Calculated properties

Crystal, Space group, System, Theory, Remark, Result
GeSi₃, "P-4m2, No. 115", "Fᵢ defect, an ordered alloy", DD-RSH-CAM, -, "distance from the F atom to its nearest neighbour, Si (charge +1) 1.73 Å"
Si2ON2, Cmc21, F on O's site, r²SCAN, this charge state isn't settled, "distance from the F atom to its nearest neighbour, Si (charge -2) 1.79 Å; displacement of the F atom from the lattice site (charge -2) 1.59 Å"
beta-moly disilicide, -, F_Si defect, DD-RSH-CAM, this charge state isn't settled, "distance from the F atom to its nearest neighbour, Si (charge -3) 1.75 Å; displacement of the F atom from the lattice site (charge -3) 0.94 Å; distance from the F atom to its nearest neighbour, Si (charge -5) 1.73 Å; displacement of the F atom from the lattice site (charge -5) 0.71 Å"
diamond cubic Si, Fd-3m, F on Si's site, DD-RSH-CAM, -, "distance from the F atom to its nearest neighbour, Si (charge +1) 1.61 Å; displacement of the F atom from the lattice site (charge +1) 0.86 Å; distance from the F atom to its nearest neighbour, Si (charge 0) 1.62 Å; displacement of the F atom from the lattice site (charge 0) 0.91 Å; distance from the F atom to its nearest neighbour, Si (charge -1) 1.61 Å; displacement of the F atom from the lattice site (charge -1) 1.23 Å"